Computed values

r2SCAN ΔSCF on r2SCAN+rVV10 geometries gives a surface Mo atom (bonded to 10 Mo, and to F and B of the adsorbate; 0.1 Å above the adsorbate-free surface's top heavy atom; one of 3 alike) beside intact adsorbed BF3 on bare Mo(110) (coverage 0.89 per nm²) (remark: its lab check passed, but had no case like this) a Mo 3d5/2 BE (vs. E_F, one-point calibration to experiment) of 227.88 eV, a XPS chemical shift of Mo 3d5/2 from the substrate component of -0.02 eV, a Mo 3d5/2 core-level shift excluding final-state screening, relative to the same line of the substrate of 0.13 eV and a Mo 3d5/2 core-level shift from the substrate line (final-state part only) of -0.15 eV.